With SCAN, we obtain for Tl2MgSe4 [P-42m] a calculated band gap of 0.56 eV.
Calculations on BaLaZnNbO6 [P1] with r²SCAN0 yield a calculated band gap of 5.93 eV.